First-principles data

amorphous form of InGaZnO4, In atom (bonded to 5 O; 3.13 Å from the defect) at interstitial H (charge -1; as H on metal; nearest metals In at 1.7 Å, Ga at 2.4 Å, In at 2.6 Å, In at 3.1 Å and In at 3.2 Å) / LAK on r2SCAN geometries (remark: such values missed their lab check, which had only other elements; a learned potential made the glass; usually not the lowest form at this charge) / ¹¹⁵In nuclear quadrupole coupling constant (C_Q): -164 MHz
single Ir adatom on clean Ge(100)-p(2×2) with buckled dimers / rev-vdW-DF2 (remark: the same calculation in r2SCAN+rVV10 missed its lab check on metal adatoms; the adatom is metastable, as it's lower once it enters or rearranges the surface) / ΔE_ads from the free atom (negative = exothermic): -6.073 eV
RuH(PF3)4* dissociation to Ru(PF3)4* + H* over the Ru/Si-terminated CsCl-type RuSi(110) slab / r2SCAN+rVV10//rev-vdW-DF2 (remark: this method puts whole depositions too far uphill) / ΔE_rxn (species adsorbed separately): -0.69 eV
reaction Si(CH3)(N(C(CH3)(NCH3))(CH3))* → Me-amd* + SiCH3* on Ir(111), Me-amd: N,N'-dimethylacetamidinate / RPBE//rev-vdW-DF2 (remark: not checked against measurements) / ΔE_rxn (species adsorbed separately): -0.60 eV
reaction Ru(C2H5)Cp(CO)2* → Ru(cyclo[CCHCHCHCH])(C2H5)(CO)2* + H* on Ru(0001) precovered with 3.8 NH per nm², 1.59 nm² cell / rev-vdW-DF2 (remark: the barrier may be too high, as the path starts above the reactants' lowest state) / C-H bond length in the transition state (breaking bond): 1.42 Å / rigid-slab imaginary frequency at the first-order saddle point, given as a positive number: 776 cm-1 / net atomic Bader charges summed over the adsorbate in the transition state: -1.14 e / ZPE difference between transition state and initial state: -0.17 eV
OH-terminated a-MoO3 (4.1 OH/nm²) as a model for molybdenum native oxide, reaction O-H* + Hf(MeCp)2Me(OMe) → O-Hf(MeCp)2(OMe)* + CH4 (Hf(MeCp)2Me(OMe) = methoxo(methyl)bis(methylcyclopentadienyl)hafnium), 1.46 nm² cell / optB88-vdW//r2SCAN+rVV10 (remark: r2SCAN+rVV10 missed its lab check on barriers; from a constrained structure, not a true saddle; one patch of a glass that a learned potential made) / apparent barrier (transition state vs. separated reactants): -0.57 eV
gaseous WO, name: tungsten monoxide / ωB97M-V without VV10//ωB97X-D3(BJ) (remark: a ground state's spin is unsure) / net dipole moment: 2.37 D
A-type La2O3, aluminum on the lanthanum site (AlLa), net spin 1 μB at charge +1 and 0 μB at charge 0 / HISS (remark: such values missed their lab check) / classical (Franck-Condon) emission energy for radiative electron capture at charge +1: 3.36 eV / vertical optical ionization energy, electron to the conduction band, initial charge state 0: 5.79 eV
the gas-phase dissociation FeI2(CO)2⁺ (rearranged) → FeI(CO)2⁺ + I / ωB97M-V//ωB97X-D3(BJ) (remark: not checked against measurements; spin-contaminated) / dissociation energy D_0: 1.15 eV
amorphous multicomponent oxide with In, Ga and Zn cations in a mole ratio of 1:1:2, O atom (bonded to 2 In and 2 Zn; 3.60 Å from the defect) at interstitial H (charge -1; as a hydroxyl; nearest metals Zn at 2.3 Å, Zn at 2.4 Å, In at 2.5 Å, Ga at 2.6 Å and Ga at 2.8 Å) / HSE06 on r2SCAN geometries (remark: such values missed their lab check; a learned potential made the glass; it may ionize in a larger cell; metals trap two of the electrons, and in HSE06 such forms are almost never as stable as charge +1) / ¹⁷O quadrupole coupling constant (C_Q): -2.19 MHz
H2O adsorbed on bare diamond(100), with symmetric dimers (2×1), coverage 0.99 per nm², intact / RPBE-D3//r2SCAN+rVV10 (remark: the same calculation in r2SCAN+rVV10 missed its lab check; at best metastable, as a reacted form is lower in r2SCAN+rVV10) / E_slab+ads − E_slab − E_ads,free: -0.15 eV
amorphous Al2O3 surface with 7.2 F atoms per nm², reaction F* + MoOCl4 → Cl* + MoOFCl3, 1.11 nm² cell / HSE06-D3(BJ)//r2SCAN+rVV10 (remark: r2SCAN+rVV10 missed its lab check on barriers; a lower path may exist; one patch of a glass that a learned potential made; the slab has a lower form) / apparent barrier (transition state vs. separated reactants): -0.36 eV
wurtzite AlN containing 41.7 at.% indium relative to total cations, stress-free, one quasi-random Al28In20N48 cell, uniform polarization reversal through the layered hexagonal structure / r2SCAN+rVV10 (remark: not checked against measurements) / activation barrier for ferroelectric switching: 347.3 meV per formula unit / relative energy of the reversed state (initial state = 0, dopants not redistributed): -1.4 meV per formula unit / spontaneous polarisation along c, taken as half the switched charge: 123.4 μC/cm²
intermediate in the aqueous oxidation of the Si-H bond of Si(SiH3)(SnH3)(OH)-H (a cluster model of SiGeSn) by peracetic acid, 3 further explicit waters, etchant at 1 mol/L, multistep oxidation; at this point: adduct / ωB97M-V/SMD//B3LYP-D4 / bond order (Wiberg) of the Si–H linkage to the departing fragment: 0.86 / central Si atomic charge (IAO): 0.93 e / partial charge on the leaving hydrogen from intrinsic atomic orbital analysis: -0.18 e
GaCl2(H2O)-AsH2 cluster model of GaAs at the second transition state of Ga–As bond hydrolysis by liquid water, 3 further explicit waters, in pure water, hydrolysis; at this point: Ga-As breaks / B3LYP-D4/C-PCM / Ga–As distance to the leaving group: 2.661 Å / imaginary frequency (absolute value): 45 cm-1
α-cristobalite SiO2(101) with 4.9 Q3 silanols (single Si-OH) per nm², reaction O-ZrCl3* + NH3 → O-ZrCl2(NH2)* + HCl (co-reactant's ligand exchange; following O-H* + ZrCl4 → O-ZrCl3* + HCl; the grafted Zr is bonded to one O and one OH of the surface), 1.63 nm² cell / r2SCAN+rVV10 / R(H-Cl) in the transition-state geometry, new bond: 1.41 Å / R(Zr-N) in the transition-state geometry, new bond: 2.09 Å / d(N–H) at the TS (bond cleaved): 1.55 Å / d(Zr–Cl) at the TS (bond cleaved): 3.58 Å / lower bound on the imaginary mode frequency at the first-order saddle point: 94 cm-1